Computed values

formula & theory & log₁₀(k_−1/s⁻¹), reverse step, per site with θ = 1 for each reacting adsorbate, T = 300 °C & base-10 logarithm of the reactive sticking coefficient at 300 °C \\
\hline
the reaction SiBr(CH3)3* → Si(CH3)3* + Br* on Mo(110) & harmonic transition-state theory on RPBE//rev-vdW-DF2 & -0.9 & -9.1 \\